Calculated properties

We ran WC on Au substituting for Pt in LaPtPdIn (P-6m2) (1 in 8) (remark: doubtful: it includes the strain energy of another functional's geometry) and found that its substitutional energy is 0.42 eV.
When Cd_Al in ordered In0.25Ga0.5Al0.25P (I-4, #82) (on 1 of 4 sublattice sites) is calculated with r²SCAN+D4, the substitutional energy is 2.04 eV.
We ran r²SCAN+SOC on Ge_In in Co4InSe8 (F-43m, #216) (on 1 of 4 sublattice sites) (remark: doubtful: it includes the strain energy of another functional's geometry) and found that its substitutional energy is 0.35 eV.
When Hg substituting for Cd in Rb2CaCdF6 (Fm-3m) (1 in 4) is calculated with PET-OMat-S (machine-learned potential), the substitutional energy is 2.47 eV.